Within r²SCAN+rVV10, tetragonal P42/nmc HfO2 with K substituting 6.25% of the cation sites and charge-compensating vacancies on 4.69% of the O sites (zero external stress, random alloy modelled by one Hf30K2O61 SQS) (remark: the tetragonal cell is distorted, and is tetragonal only on average) is found to have an effective coordination number of K of 7.0, a mean bond length around K of 2.570 Å, an effective coordination number of Hf of 6.5, a mean bond length around Hf of 2.127 Å, an effective coordination number of O of 3.4 and a mean bond length around O of 2.134 Å.